Computed values

When ZrNb2ReS8 (P3m1) is calculated with vdW-DF-cx, the near-Fermi-level density of states (DOS, window half-width ≈ 0.4 eV) is 0.590 states/eV per atom and the max. atomic spin moment ms is 0.000 μB.
We ran GGA-PBEsol on HgMnSeTe (P3m1) (remark: not the ground state) and found that its near-Fermi-level density of states (DOS, window half-width ≈ 0.4 eV) is 0.274 states/eV per atom, its near-EF spin polarization is -69.06 % and its max. atomic spin moment ms is 4.346 μB.
When Sc5Nb2O12 (C2/m) is calculated with GGA-PBEsol, the near-Fermi-level density of states (DOS, window half-width ≈ 0.4 eV) is 0.061 states/eV per atom.
We ran vdW-DF3-opt1 on NbMoV2C2 (P4mm) and found that its near-Fermi-level density of states (DOS, window half-width ≈ 0.4 eV) is 0.609 states/eV per atom.